[rev-vdW-DF2] 2H-SiC, wurtzite input cell: structural energy difference relative to the R3m form = 5.44 meV atom⁻¹